Calculated properties

## Cs3PuS3 (space group P-1, no. 2)
r²SCAN+rVV10 results
heat of formation: -1.57 eV/atom

## BaCaGa4 (space group Imm2, no. 44)
r2SCAN results
unscreened free-carrier plasma energy ħω_p: 2.52 eV
smallest principal value of unscreened ħω_p: 2.21 eV
lowest-energy plasmon: 12.01 eV
solar absorptivity of the opaque material: 43 %
daylight transmittance of a 10 nm film: 12 %
spectral width of the hyperbolic regime: 0.00 eV

## Sc7Ni2Te2 (space group Imm2, no. 44)
r2SCAN results
modulus of hydrostatic compression: 76.9 GPa

## KCaBO3 (space group C2/m, no. 12)
r2SCAN results
electron effective mass m* along a direction tilted 17° from the reciprocal axis a*: 0.57 m_e
electron effective mass along b: 0.65 m_e
effective mass of electrons at an angle of 17° to the crystallographic c axis: 0.68 m_e

## K2TcBr6 (space group Fm-3m, no. 225)
r²SCAN+rVV10 results
average Bader volume of K: 22.7 Å³
average Bader volume of Tc: 13.7 Å³
average Bader volume of Br: 35.4 Å³

## DyCoGa5 (space group P4/mmm, no. 123)
r2SCAN results
imaginary dielectric function ε2 (interband only) at 3 eV: 23
imaginary dielectric function ε2 (interband only) at 5 eV: 8.1

## Cs4LiPu3O12 (space group I4/m)
r²SCAN+U results
total spin moment M_spin with spin–orbit coupling (SOC): 4.68 μB per formula unit

## Zr2IrGe2 (space group P4/mbm, no. 127)
r2SCAN results
imaginary dielectric function ε2 (interband only) at 0.5 eV: 8.5
imaginary dielectric function ε2 (interband only) at 0.75 eV: 17
imaginary dielectric function ε2 (interband only) at 1 eV: 22
imaginary dielectric function ε2 (interband only) at 1.25 eV: 19
imaginary dielectric function ε2 (interband only) at 1.5 eV: 22
imaginary dielectric function ε2 (interband only) at 2 eV: 19

## TlEuPS4 (space group Pnma, no. 62)
r²SCAN+rVV10 results
effective mass of electrons: 0.65 m_e

## CuC3NH4I (space group P-1)
GW (G0W0 from r²SCAN) results
Z_VBM: 0.69
QP weight at the CBM: 0.74

## AgZnIn (space group P4/nmm, no. 129)
r2SCAN results
remark: elastically unstable
ρ: 8.32 g/cm3

## Y5PtBi2 (space group Pnma, no. 62)
r²SCAN+rVV10 results
average Bader charge of Y: 1.43 e
average Bader charge of Pt: -3.15 e
average Bader charge of Bi: -2.00 e

## Pd2Se3 (space group Cmcm, no. 63)
r²SCAN+rVV10 results
heat of formation: -0.32 eV/atom

## Li3Mn2HfSe6 (space group C2/m)
r2SCAN results
theoretical electronic band gap Eg with SOC included: 0.00 eV

## K2NdAcTe4 (space group P2/m, no. 10)
r²SCAN+rVV10 shifted to the HSE06 gap results
refractive index at 589 nm normal to the ab plane: 2.53
RI at 589 nm (along a): 2.79
refractive index n along [010] at λ = 589 nm: 2.79

## AgCuPO4 (space group I-4, no. 82)
r²SCAN+U results
antiferromagnetic-to-paramagnetic transition temperature: 3.2 K
mean-field critical temperature: 4.9 K
paramagnetic Curie–Weiss temperature: -0.81 K
total magnon bandwidth W_mag: 3.0 meV
maximum magnon propagation speed: 1.7 km s⁻¹